DFT results

* Ta-decorated Σ3(110) twist GB in bcc-Mo, on Mo sites, solute coverage 2.37 atoms/nm²: LAK + Landauer transport (remark: the same calculation in r2SCAN missed its lab check on pure metals' clean boundaries; the solute hardly binds there; the solute's site lies off the boundary plane; may not be converged) segregation-induced change in GB specific resistance 0.052 fΩ m², RA product 0.844 fΩ m², mean reflection coefficient for electrons 48.4 %, Landauer conductance per unit area 0.5740 ×10¹⁵ S/m²